First-principles data

Formula, Symmetry, Theory, Result
CaRh₂PdC, P4/mmm, r²SCAN, average atomic basin volume of calcium from Bader analysis 11.6 Å^3; average atomic basin volume of rhodium from Bader analysis 17.6 Å^3; average atomic basin volume of palladium from Bader analysis 17.6 Å^3; average atomic basin volume of carbon from Bader analysis 7.9 Å^3
MoSi2-type Zr₂Pd, -, r²SCAN, average atomic basin volume of zirconium from Bader analysis 17.6 Å^3; average atomic basin volume of palladium from Bader analysis 23.5 Å^3
TlAuSnTe2, P2/c, r2SCAN+rVV10, average atomic basin volume of thallium from Bader analysis 31.4 Å^3; average atomic basin volume of gold from Bader analysis 27.0 Å^3; average atomic basin volume of tin from Bader analysis 25.5 Å^3; average atomic basin volume of tellurium from Bader analysis 39.3 Å^3
AuV₂O₆, Ibam, r2SCAN+U, average atomic basin volume of gold from Bader analysis 19.9 Å^3; average atomic basin volume of vanadium from Bader analysis 7.7 Å^3; average atomic basin volume of oxygen from Bader analysis 15.7 Å^3
SnGeF6, C2/m, r²SCAN, average atomic basin volume of tin from Bader analysis 19.1 Å^3; average atomic basin volume of germanium from Bader analysis 5.4 Å^3; average atomic basin volume of fluorine from Bader analysis 13.5 Å^3
ScTiSnC, P6₃mc, r²SCAN, average atomic basin volume of scandium from Bader analysis 10.8 Å^3; average atomic basin volume of titanium from Bader analysis 10.1 Å^3; average atomic basin volume of tin from Bader analysis 28.9 Å^3; average atomic basin volume of carbon from Bader analysis 15.7 Å^3
Am₂MoN₄, Fddd, r²SCAN, average atomic basin volume of americium from Bader analysis 18.8 Å^3; average atomic basin volume of molybdenum from Bader analysis 11.8 Å^3; average atomic basin volume of nitrogen from Bader analysis 14.6 Å^3
AgSeS, P2/m, r²SCAN, average atomic basin volume of silver from Bader analysis 18.2 Å^3; average atomic basin volume of selenium from Bader analysis 25.0 Å^3; average atomic basin volume of sulfur from Bader analysis 22.6 Å^3
Pd₂Pt₂Cu, R3̄m, r²SCAN, average atomic basin volume of palladium from Bader analysis 14.8 Å^3; average atomic basin volume of platinum from Bader analysis 16.4 Å^3; average atomic basin volume of copper from Bader analysis 10.8 Å^3
C₁₅H₁₂Cl₂N₂, P1̄, r2SCAN+rVV10, average atomic basin volume of carbon from Bader analysis 9.8 Å^3; average atomic basin volume of hydrogen from Bader analysis 6.3 Å^3; average atomic basin volume of nitrogen from Bader analysis 11.4 Å^3; average atomic basin volume of chlorine from Bader analysis 30.3 Å^3
La5IrS4, I4/m, r2SCAN+rVV10, average atomic basin volume of lanthanum from Bader analysis 22.2 Å^3; average atomic basin volume of iridium from Bader analysis 33.7 Å^3; average atomic basin volume of sulfur from Bader analysis 28.4 Å^3
YScIrAg, F4̄3m, r²SCAN, average atomic basin volume of yttrium from Bader analysis 14.3 Å^3; average atomic basin volume of scandium from Bader analysis 11.4 Å^3; average atomic basin volume of iridium from Bader analysis 30.5 Å^3; average atomic basin volume of silver from Bader analysis 23.0 Å^3
Zr₂SnN, R3̄m, r²SCAN, average atomic basin volume of zirconium from Bader analysis 14.6 Å^3; average atomic basin volume of tin from Bader analysis 27.9 Å^3; average atomic basin volume of nitrogen from Bader analysis 12.7 Å^3
ordered Hf₀.₅Zr₁.₅CS, P3m1, r²SCAN, average atomic basin volume of hafnium from Bader analysis 12.3 Å^3; average atomic basin volume of zirconium from Bader analysis 12.7 Å^3; average atomic basin volume of carbon from Bader analysis 14.9 Å^3; average atomic basin volume of sulfur from Bader analysis 21.3 Å^3
CeCuOS, P4/nmm, r²SCAN, average atomic basin volume of cerium from Bader analysis 18.2 Å^3; average atomic basin volume of copper from Bader analysis 12.6 Å^3; average atomic basin volume of oxygen from Bader analysis 12.4 Å^3; average atomic basin volume of sulfur from Bader analysis 22.5 Å^3
C₁₀H₁₂FeN₆O₂PdS₄, P1̄, r2SCAN+rVV10, average atomic basin volume of iron from Bader analysis 8.7 Å^3; average atomic basin volume of palladium from Bader analysis 20.3 Å^3; average atomic basin volume of carbon from Bader analysis 9.9 Å^3; average atomic basin volume of oxygen from Bader analysis 14.9 Å^3; average atomic basin volume of nitrogen from Bader analysis 17.2 Å^3; average atomic basin volume of hydrogen from Bader analysis 5.8 Å^3
MoZn3, P63/mmc, r²SCAN, average atomic basin volume of molybdenum from Bader analysis 16.4 Å^3; average atomic basin volume of zinc from Bader analysis 13.2 Å^3
LaInGeS₄, P2₁, r2SCAN+rVV10, average atomic basin volume of lanthanum from Bader analysis 21.1 Å^3; average atomic basin volume of indium from Bader analysis 29.3 Å^3; average atomic basin volume of germanium from Bader analysis 12.4 Å^3; average atomic basin volume of sulfur from Bader analysis 29.7 Å^3
Sr₄Rh₂ZrO₉, P321, r²SCAN, average atomic basin volume of strontium from Bader analysis 16.3 Å^3; average atomic basin volume of rhodium from Bader analysis 11.5 Å^3; average atomic basin volume of zirconium from Bader analysis 11.1 Å^3; average atomic basin volume of oxygen from Bader analysis 13.5 Å^3
Na2MnRuO6, P21/c, r2SCAN+U, average atomic basin volume of sodium from Bader analysis 7.3 Å^3; average atomic basin volume of manganese from Bader analysis 6.5 Å^3; average atomic basin volume of ruthenium from Bader analysis 9.2 Å^3; average atomic basin volume of oxygen from Bader analysis 11.9 Å^3
NbIr₇, Fm3̄m, r²SCAN, average atomic basin volume of niobium from Bader analysis 10.9 Å^3; average atomic basin volume of iridium from Bader analysis 15.0 Å^3
Na₃UGe₂Se₆, C2/m, r2SCAN+rVV10, average atomic basin volume of sodium from Bader analysis 9.6 Å^3; average atomic basin volume of uranium from Bader analysis 19.8 Å^3; average atomic basin volume of germanium from Bader analysis 18.1 Å^3; average atomic basin volume of selenium from Bader analysis 34.5 Å^3
CaAg5F8, I-4, r²SCAN, average atomic basin volume of silver from Bader analysis 16.5 Å^3; average atomic basin volume of calcium from Bader analysis 10.9 Å^3; average atomic basin volume of fluorine from Bader analysis 12.0 Å^3
Ni₃Zn₂Ga, P4/mmm, r²SCAN, average atomic basin volume of nickel from Bader analysis 12.0 Å^3; average atomic basin volume of zinc from Bader analysis 11.3 Å^3; average atomic basin volume of gallium from Bader analysis 11.5 Å^3